{"compound": "trigonal ordered Na0.75Li0.25S", "space_group": "P3m1, #156", "method": "r2SCAN0", "calculated Eg (direct) [eV]": 3.315}